Calculated properties

[r²SCAN] L12 Cu3Au in Pm-3m, dilute Sn solute (remark: it replaces Au; with a chemical potential of -0.17 eV for the replaced atom): heat of solution from its element = 0.47 eV
[r²SCAN with HSE06 band edges] Lu2SiO5 in P21/c, As on Si's site: zero phonon line (hole capture at charge -1) = 3.33 eV, relaxation energy (hole capture at charge -1) = 1.54 eV, mean phonon energy (hole capture at charge -1) = 50 meV, lower bound on the Huang Rhys factor (hole capture at charge -1) = 30.8, classical barrier to nonradiative capture (hole capture at charge -1) = 0.52 eV, emission peak if radiative (hole capture at charge -1) = 1.79 eV
[r²SCAN] orthorhombic Cu2Cr3HfS8 in Pmna, neutral S monovacancy (VS), 4h position, fractional coordinates 0, 0.49, 0.75, under sulfur-rich conditions: unrelaxed formation energy = 3.16 eV, change of net moment = 1.5 μB
[r²SCAN] MnP-type nickel monosilicide(0 0 1) surface, Si termination above Ni: tensile surface stress averaged over directions = 0.3 N/m